formula & case & method & remark & result \\
\hline
elementary step Co(CH₂CCH₂)* + * → Co* + CH₂CCH₂* on Co(0001) & - & rev-vdW-DF2 & this method missed its lab check; the program warned about an electronic state & activation barrier from the adsorbed reactant 0.43 eV \\
amorphous SiO2 with 4.1 OH per nm² & reaction O-H* + MoOCl4 → O-MoOCl3* + HCl at a full inhibitor layer of bis(dimethylamino)dimethylsilane (bound by SiMe2(NMe2)2 + H* → SiC4H12N* + C2H7N; 2.1 per nm²), less one molecule per cell,, 1.45 nm² cell & r2SCAN+rVV10 & one patch of a glass that a learned potential made; the reference layer relaxed to a lower form; the slab has a lower form & reacting H-Cl distance at the transition state 1.47 Å; reacting Mo-O distance at the transition state 2.10 Å; reacting O-H distance at the transition state 1.33 Å; reacting Mo-Cl distance at the transition state 2.89 Å \\
the gas-phase dissociation Co(MeCp)H → CoH + MeCp & - & PBE0-D3(BJ)//ωB97X-D3(BJ) & not checked against measurements & bond dissociation energy at 0 K 3.17 eV \\
amorphous InGaZnO4 of low density (5.53 g/cm³) & Zn atom (neighbours O at 1.86, 1.92, 2.08 and 2.09 Å; nearest metal Zn at 2.89 Å; 2.42 Å from the defect) at interstitial H (charge +1; as a hydroxyl; nearest metals Zn at 2.4 Å, Zn at 2.4 Å, Zn at 2.4 Å, Ga at 2.4 Å and In at 2.7 Å) & LAK on r2SCAN geometries & such values missed their lab check; a learned potential made the glass & quadrupole coupling C_Q of ⁶⁷Zn -34.9 MHz; field-gradient asymmetry η 0.22 \\
H-covered Si(001)-2×1 & gain peak (mostly the scissor of BH2 bonded to Ge and Si) in the infrared difference spectrum (after less before, reacting groups only, field normal to the surface, 20 cm-1 line width) of the step BH3(g) + H* → BH2* + H2(g) (at a surface Ge atom next to Si), 2.4 nm² cell & r2SCAN+rVV10 & not checked against measurements; this method's intensities are noisy on Si and Ge, and weak ones by twofold or more; the product may have lower forms & infrared intensity gained (per cell, as that of one line of the same height) 8.7 km/mol \\
gaseous IrH(CO)3⁺ & doublet, cation of: tricarbonylhydridoiridium & ωB97X-D3(BJ) & - & zero-point energy 0.913 eV; lowest harmonic wavenumber 81 cm-1; highest harmonic wavenumber 2341 cm-1 \\
bixbyite In₂O₃ & N_O-Zr_In complex, charge 0, on the In site with 6 O at 2.13 to 2.23 Å, atom: Zr with 1 N at 2.07 Å and 5 O at 2.09 to 2.24 Å, part of the defect & DFT (r2SCAN) & - & Bader charge of Zr (ground state) 2.57 e \\
gas-phase dissociation Mo(EtCp)(CO)(NO) → Mo(CO)(NO) + EtCp & - & r2SCAN-D4//ωB97X-D3(BJ) & not checked against measurements; the double hybrid and the other functionals disagree; a ground state's spin is unsure & bond dissociation energy at 0 K 4.31 eV \\